Computed values

* a-HfO$_{2}$ (6.7 OH/nm²), reaction O-H* + Hf(MeCp)2Me2 → O-Hf(MeCp)Me2* + MeCpH (Hf(MeCp)2Me2 = dimethylbis(methylcyclopentadienyl)hafnium) at a full inhibitor layer of bis(dimethylamino)dimethylsilane (bound by SiMe2(NMe2)2 + H* → SiC4H12N* + C2H7N; 1.7 per nm²), 1.19 nm² cell: HSE06-D3(BJ)//r2SCAN+rVV10 (remark: not checked against measurements; a surface atom is drawn up, over an unknown barrier; one patch of a glass that a learned potential made) reaction energy (from the separated reactants to the adsorbed products) 1.93 eV, reaction energy (from the separated reactants to the separated products) 1.25 eV
* wurtzite GaN with Zn on 16.7% of the cation sites and Ti on 16.7% of the cation sites, stress-free, one quasi-random Ga32Zn8Ti8N48 cell: r2SCAN+rVV10 mean Born effective charge of N (perpendicular to c) -2.75 e, mean Born effective charge of N (along c) -2.91 e
* gas-phase dissociative electron attachment e⁻ + CoCp(CO)(N2) → CoCp(N2)⁻ + CO: PBE0-D3(BJ)//ωB97X-D3(BJ) (remark: not checked against measurements; the double hybrid and the other functionals disagree; a ground state's spin is unsure) thermochemical threshold energy at 0 K 0.70 eV
* scission by HF(aq) with HCl(aq) of the Si–N bond in the Si(NHSiH$_{3}$)$_{2}$(OH)-NHSiH$_{3}$ cluster model of SiN_x, 3 further explicit waters, etchant at 1 mol/L, its parts already together, associative path: ωB97M-V/SMD//B3LYP-D4 (remark: this method missed its lab check; ωB97M-V's Si-N barriers are far below those from measured etch rates) Gibbs energy barrier at 25 °C (largest rise from the reactants or any minimum reached first) 27.4 kJ/mol, log10 of the Eyring rate per bond in s⁻¹ (25 °C, 1 mol/L of preassociated etchant) 8.0
* methylated amorphous SiO2 (a model of SiOCH), with 2.8 Si-CH3 and 1.4 OH per nm², reaction O-H* + Ru(EtCp)(dmpd) → O-Ru(EtCp)* + Hdmpd (Ru(EtCp)(dmpd) = (2,4-dimethylpentadienyl)(ethylcyclopentadienyl)ruthenium), 1.45 nm² cell, gas at 10 Pa: transition-state theory on HSE06-D3(BJ)//r2SCAN+rVV10 (remark: r2SCAN+rVV10 missed its lab check on sticking probabilities; one patch of a glass that a learned potential made; the product can fall back, so it assumes a further step that takes 1 s; the saddle may be that of another motion; the slab may have a lower form) log10 of the net rate per site in s⁻¹, ignoring competing reactions (150 °C) -8.2, log10 of the net rate per site in s⁻¹, ignoring competing reactions (250 °C) -5.8, log10 of the net rate per site in s⁻¹, ignoring competing reactions (350 °C) -4.5, log10 of the net rate per site in s⁻¹, ignoring competing reactions (450 °C) -3.9
* the reaction CH2CH* → C2H2* + H* on Mo(111): RPBE//rev-vdW-DF2 activation barrier from the adsorbed reactant 0.51 eV
* the reaction AlH(CH3)2Cl* → AlH(CH3)2* + Cl* on Al-terminated RuAl(100): RPBE//rev-vdW-DF2 (remark: this method puts whole depositions too far uphill) reaction energy (each species adsorbed separately) -0.19 eV
* the reaction CHCHCHCHCH* → CHCHCHCCH* + H* on Ni/Si-terminated NiSi(010) (axes b < a < c): harmonic transition-state theory on RPBE//rev-vdW-DF2 (remark: the surface itself rearranges) log10 of the forward rate constant in s⁻¹ (200 °C) 2.4, log10 of the forward rate constant in s⁻¹ (300 °C) 4.4, log10 of the forward rate constant in s⁻¹ (400 °C) 5.9
* aqueous conversion of [Zn(C2O4)(OH)(H2O)2]⁻ (distorted trigonal bipyramidal, singlet, ligand bound by 2 carboxyl O) to [Zn(C2O4)(OH)(H2O)]⁻ (tetrahedral, singlet, ligand bound by 2 carboxyl O), balanced by liquid water; ligand, in any protonation state: oxalate: r2SCAN-D4/SMD//B3LYP-D4 with no outer waters (remark: not checked against measurements) standard Gibbs energy change at 25 °C 0.8 kJ/mol
* tetragonal GeSi$_{3}$ (P-4m2), aluminum dopant on a germanium site, an ordered alloy: r2SCAN with HSE06 band edges (remark: this method missed its lab check) highest stable charge 0.00 e, lowest stable charge -1 e
* (2×1) Si(100) with one hydrogen atom chemisorbed on each atom of the surface dimers, etch step H2O2(g) → OH (on the site's neighbour Si) + OH (on the site's own Si), with the surface's Si-Si parted (the first reaction of H2O2 near the Si-O back bond of (*O)2(*SiH)SiH; O inserted in two of its back bonds), 1.18 nm² cell: HSE06-D3(BJ)//r2SCAN+rVV10 (remark: its k-points omit Γ, so the gap may be too wide) calculated gap of the thin slab with its surface states (before the step) 2.23 eV, highest occupied level of the slab (before the step, relative to vacuum) -5.53 eV, lowest unoccupied level of the slab (before the step, relative to vacuum) -3.29 eV, calculated gap of the thin slab with its surface states (at the transition state) 1.35 eV, calculated gap of the thin slab with its surface states (with the products adsorbed) 2.24 eV
* cyclo[CH(SiCl)CHCHCHCH](a) → Cp(a) + SiCl(a) step on a Mo$_{3}$Si(110) slab with Si termination: rev-vdW-DF2 (remark: this method missed its lab check; the barrier may be far too high, as the path may not begin at the reactant's lowest pose) activation barrier from the adsorbed reactant 0.73 eV